* Sr2Ni2Ru2Si3Ge in C2: rSCAN (remark: doubtful: it includes the strain energy of another functional's geometry) mixing enthalpy with respect to I-4m2 SrNiRuGe2 and I-4m2 SrNiRuSi2 -1.938 meV per atom
* Sn2TiSe6 in C2/m: HSE06+D3(BJ) calculated energy gap 0.54 eV